First-principles data

Task: estimate the RPA+rSE@PBEsol//r2SCAN+rVV10 result for SiH4 precursor or reactant on an unpassivated β-Si3N4(0001) surface (non-dissociative adsorption, θ = 0.67 nm⁻²) (remark: not checked against measurements; the surface is metastable, as it has a lower form; at best metastable, as a reacted form is lower in r2SCAN+rVV10).
Answer: adsorption energy E_ads (negative = exothermic) -0.91 eV

Q: What does optB88-vdW//rev-vdW-DF2 give for C2H4 adsorbed on the TiSi2 (131) facet terminated by silicon and titanium (C54 structure, a axis shortest, c axis longest) (remark: the same calculation in rev-vdW-DF2 missed its lab check)?
A: The E_ads (negative if bound) is -1.31 eV and the formation energy (reference species: CH4(g), H2(g)) is 1.01 eV.